Simulation summary

DFT-PBEsol gives a (111)-cut slab of Mn3Rh (about 8 Å thick, with Ir for the outermost Mn) (remark: doubtful) a density of states within about 0.2 eV of the Fermi level of 1.221 states/eV per atom.